r2SCAN+rVV10 predicts that the etch step (*O)2Si(OH)2 + H2O(g) → (*O)Si(OH)3 + *OH (H2O breaking the Si-O back bond, with a neighbouring group of the surface as the proton's relay; once the site has reacted with 1 H2O) on amorphous SiO2 with 4.1 OH per nm² (at the Si that starts bonded to O at 1.61, O at 1.63, O at 1.63 and O at 1.63 Å, whose 1.63 Å bond breaks, 1.45 nm² cell) (remark: one patch of a glass that a learned potential made; one site of one small amorphous model; the surface is metastable, as it has a lower form) has a zero-point correction to the activation barrier (from the adsorbed state) of -0.10 eV, a zero-point correction to the transition-state energy (relative to the separated reactants) of 0.00 eV, a zero-point correction to the adsorption energy before reaction of 0.1 eV and a zero-point correction to the reaction energy (from the separated reactants to the product) of 0.10 eV.
r2SCAN+rVV10 gives the reaction O-H* + O-Hf(NEtMe)3* → (O)2Hf(NEtMe)2* + HNEtMe (later ligand exchange; following O-H* + Hf(NEtMe)4 → O-Hf(NEtMe)3* + HNEtMe; the grafted Hf is bonded to one O of the surface) on Si(100)-2×1 covered by OH and H (one each per dimer), same-side OH arrangement along the dimer row (1.18 nm² supercell) a zero-point correction to the activation barrier of -0.03 eV.